We ran DFT (r2SCAN) on Cu2S2Sr in I41/amd, no. 141 and found that its B_0 is 46 GPa.
We ran DFT (r2SCAN) on Ba3La4O9 in R3, no. 146 and found that its density ρ is 5.83 g/cc, its formation energy with respect to competing phases is 55 meV per atom and its cohesive energy E_c is 6.26 eV/atom.
We ran DFT (r2SCAN) on Gd2Cu2As3O in P4/nmm and found that its ΔH_f is -1.4 eV/atom.
We ran Boltzmann equation in r2SCAN on cristobalite silicon(IV) oxide in P41212, no. 92 and found that its relative coherence contribution to the lattice thermal conductivity at 300 K (BTE, r2SCAN) is 17.17 %, its r2SCAN anisotropy ratio (max/min) of the lattice thermal conductivity κ_L at 300 K is 1.05, its lowest directional κ_L at 300 K (r2SCAN) is 4.50 W/(m·K), its r2SCAN average phonon linewidth-to-frequency ratio at 300 K is 6.4 % and its lattice thermal conductivity (κ_xx + κ_yy + κ_zz)/3 at 300 K (r2SCAN, BTE) is 4.65 W/(m·K). Experiment gives it a thermal conductivity of 6 W/(m K) (α-cristobalite, 298 K, approximate value).
We ran r2SCAN, with independent particles on As2Au2TbTl in P63/mmc, no. 194 and found that its film extinction coefficient at 365 nm is 2.18 and its refractive index n of the film at 365 nm is 3.06.
When BeMgP4Sn2 in I-4, no. 82 is calculated with hybrid DFT (HSE06), the ΔH_f is -0.3 eV/atom.
When the CsLaS2(10-14) surface in R-3m, no. 166 is calculated with DFT (r2SCAN), the surface energy per unit area is 0.3 J m-2.
When Al2LiO5S2Y2 in Immm, no. 71 is calculated with DFT (r2SCAN) (remark: the magnetic order is undecided), the site magnetic moment (max.) is 0.27 μB, the saturation magnetisation μ_0M_s is 0.05 T, the absolute spin polarisation at the Fermi level is 44 % and the FM stabilisation energy against the most favourable competing order is 0.0 meV per magnetic atom.